DFT results

r2SCAN predicts that TiMnFe [Imma] has a unscreened plasma energy of free electrons of 3.76 eV, a least unscreened plasma energy over polarisations of 3.64 eV, a lowest plasmon of 9.69 eV, a plasmonic quality −ε1/ε2 at 633 nm of 0.10, a sunlight absorbed by an opaque piece of 39 % and a daylight through a 10 nm film of 17 %.